{"formula": "La2Ge", "sg": "P-62m", "xc": "r²SCAN", "magnetisation [T]": 0.25, "spin polarisation at Fermi level [%]": 77}
{"formula": "MgRhPt2B", "sg": "P4/mmm", "xc": "r²SCAN", "sunlight absorbed by an opaque piece [%]": 41, "daylight through a 10 nm film [%]": 15, "width of hyperbolic range [eV]": 0.00, "mean interband ε2 from 800 to 2500 nm": 35}
{"formula": "Sr2RhCu6Zn", "sg": "C2/m", "xc": "r²SCAN", "volume [Å³/atom]": 18.5}
{"formula": "FrAtBr2", "sg": "R-3m", "xc": "r2SCAN+rVV10 shifted to the HSE06 gap", "refractive index at 589 nm (across c)": 1.83, "refractive index at 589 nm (along c)": 2.69}
{"formula": "Bi2CuSbS5", "sg": "Cmc21", "xc": "r²SCAN", "volume [Å³/atom]": 23.6}
{"formula": "La2Pd2SbAs", "sg": "P-6m2", "xc": "r²SCAN", "mean Bader charge (La) [e]": 1.64, "mean Bader charge (Pd) [e]": -0.76, "mean Bader charge (Sb) [e]": -0.74, "mean Bader charge (As) [e]": -1.04}
{"formula": "CaMg5Ni2", "sg": "Immm", "xc": "r²SCAN", "colour CIELAB (L*)": 85, "colour CIELAB (a*)": -1, "colour CIELAB (b*)": -5, "colour CIELAB (C*)": 5}
{"formula": "Ba2Cr4GeSe10", "sg": "P-1", "xc": "r2SCAN+rVV10", "field gradient Vzz (Ge) [×10²¹ V/m²]": 1.47, "field gradient's asymmetry (Ge)": 0.80, "quadrupole coupling size (Ge) [MHz]": 6.95, "highest NQR line (Ge) [MHz]": 1.10}
{"formula": "Ca2MoF8", "sg": "C2/m", "xc": "HSE06", "calculated least direct gap [eV]": 3.21}
{"formula": "La2Au4Sn3Ge", "sg": "P-4m2", "xc": "r²SCAN", "absorption of a small sphere in water (400 to 700 nm) [μm²/μm³]": 15, "absorption of a small sphere in water (700 to 1350 nm) [μm²/μm³]": 5.8}
{"formula": "Y2Pt", "sg": "Cmc21", "xc": "r²SCAN", "formation energy [eV/atom]": -0.94}
{"formula": "HgCdNiF6", "sg": "P-31c", "xc": "r2SCAN+U", "volume [Å³/atom]": 13.8}
{"formula": "Ti2Pt9Cu", "sg": "P4/mmm", "xc": "r²SCAN", "colour CIELAB (L*)": 84, "colour CIELAB (a*)": -1, "colour CIELAB (b*)": -1, "colour CIELAB (C*)": 1}
{"formula": "Tl2SeBr6", "sg": "P21/c", "xc": "r2SCAN+rVV10", "nearest neighbours (Se–Br) [Å]": 2.58, "nearest neighbours (Tl–Br) [Å]": 3.39}
{"formula": "CaCu5-type NdIr5", "xc": "r²SCAN", "remark": "metallic, and in good metals electrons carry most of the heat", "bulk over shear modulus": 2.52, "longitudinal sound speed [km/s]": 4.66, "transverse sound speed [km/s]": 2.37, "mean sound speed [km/s]": 2.66, "Debye temperature [K]": 305, "minimum lattice thermal conductivity [W/(m K)]": 0.78}
{"formula": "Cr2ZrO8", "sg": "P-3m1", "xc": "r2SCAN+rVV10", "electron density of states mass [m_e]": 2.8, "effective density of conduction states at 300 K [per cm³]": 1.2e+20, "distance to the next conduction band [eV]": 0.00, "hole mass [m_e]": 3.6, "hole density of states mass [m_e]": 12, "effective density of valence states at 300 K [per cm³]": 9.8e+20}
{"formula": "In7Cr9S24", "sg": "Cm", "xc": "r²SCAN", "volume [Å³/atom]": 20.7}
{"formula": "U2H2Br3Cl", "sg": "P3m1", "xc": "r2SCAN+rVV10", "volume [Å³/atom]": 23.3}
{"formula": "CaNiTi2O6", "sg": "C2/c", "xc": "r2SCAN+U", "shear modulus [GPa]": 42.6, "Young's modulus [GPa]": 104, "Poisson ratio": 0.22, "density [g/cm³]": 4.01, "hydrostatic bulk modulus [GPa]": 46.9, "universal anisotropy index": 1.8}
{"formula": "Ra2CoF6", "sg": "I4/mmm", "xc": "HSE06", "sizes of the largest moments within atomic spheres (Co) [μB]": 2.60}
{"formula": "SrIr2", "sg": "Fd-3m", "xc": "r²SCAN", "mean Bader basin volume (Sr) [Å³]": 15.7, "mean Bader basin volume (Ir) [Å³]": 20.7}
{"formula": "Zr5VSb2", "sg": "I4/mcm", "xc": "r²SCAN", "remark": "metallic, and in good metals electrons carry most of the heat", "bulk over shear modulus": 2.01, "longitudinal sound speed [km/s]": 4.94, "transverse sound speed [km/s]": 2.70, "mean sound speed [km/s]": 3.01, "Debye temperature [K]": 321, "minimum lattice thermal conductivity [W/(m K)]": 0.74}
{"formula": "Zr2Ni2Pd2InAl", "sg": "P-4m2", "xc": "r²SCAN", "quadrupole coupling size (Pd) [MHz]": 23.9, "highest NQR line (Pd) [MHz]": 7.17, "field gradient Vzz (In) [×10²¹ V/m²]": 0.27, "field gradient's asymmetry (In)": 0.00, "quadrupole coupling size (In) [MHz]": 5.03, "highest NQR line (In) [MHz]": 0.838}
{"formula": "FrPt2Se3", "sg": "R-3m", "xc": "r2SCAN+rVV10", "electron mass (in the ab plane) [m_e]": 0.34, "electron mass (along c) [m_e]": 0.89}
{"formula": "Cs2Rb2CdAs2", "sg": "R-3m", "xc": "r2SCAN+rVV10 shifted to the HSE06 gap", "refractive index at long wavelengths": 2.33, "electronic permittivity": 5.45, "refractive index at 589 nm": 3.02, "birefringence at long wavelengths": 0.503, "birefringence at 589 nm": 0.936, "onset of direct absorption at 1 per μm [eV]": 2.03}
{"formula": "Fe3Co2", "sg": "P4/mmm", "xc": "r²SCAN", "net magnetic moment [μB/atom]": 2.43}
{"formula": "Na2SrNpBr8", "sg": "P2/m", "xc": "r2SCAN+rVV10", "volume [Å³/atom]": 33.5}
{"formula": "LaPdGe", "sg": "P-6m2", "xc": "r²SCAN", "shear modulus [GPa]": 22.2, "Young's modulus [GPa]": 61.0, "Poisson ratio": 0.38, "density [g/cm³]": 7.75, "hydrostatic bulk modulus [GPa]": 71.8, "universal anisotropy index": 1.1}
{"formula": "ScZr2Sn", "sg": "P4/mmm", "xc": "r²SCAN", "colour CIELAB (L*)": 75, "colour CIELAB (a*)": 2, "colour CIELAB (b*)": 0.00, "colour CIELAB (C*)": 2}
{"formula": "NiRuIr", "sg": "Imm2", "xc": "r²SCAN", "states at Fermi level with spin-orbit coupling [per eV per atom]": 0.86, "cohesive energy with spin-orbit coupling [eV/atom]": 5.70}
{"formula": "YAg2SnSe4", "sg": "P2/m", "xc": "r²SCAN", "mean Bader basin volume (Ag) [Å³]": 19.6, "mean Bader basin volume (Y) [Å³]": 15.2, "mean Bader basin volume (Sn) [Å³]": 20.4, "mean Bader basin volume (Se) [Å³]": 28.6}
{"formula": "Rb2TiI4Br2", "sg": "C2/m", "xc": "r2SCAN+rVV10 shifted to the HSE06 gap", "calculated onset above band gap [eV]": 0.07, "onset of direct absorption at 10 per μm [eV]": 2.12}